DFT results

HfO₂ (Pca2₁), fluorine–yttrium complex (F_O–Y_Hf), in its lowest form at each charge; HSE (remark: not checked against measurements); relaxation volume ΔV_rel of the 0 charge state: 6.6 Å3; formation energy sensitivity to equibiaxial tensile strain in the (001) plane for the defect with charge 0, ∂E_form/∂ε: -116 meV/%; formation energy change per unit tensile strain under [100] uniaxial stress, defect charge 0: -37 meV/%
SiMe3Cl adsorbed on bare amorphous Al2O3, coverage 0.90 per nm², intact; r²SCAN+rVV10 (remark: one small patch, and a learned potential made the glass; at best metastable, as a reacted form is lower in r2SCAN+rVV10); shortest bond from adsorbate Cl to surface Al: 2.43 Å; largest change in Si–Cl bond distance upon adsorption: 0.084 Å; largest change in Si–C bond distance upon adsorption: -0.015 Å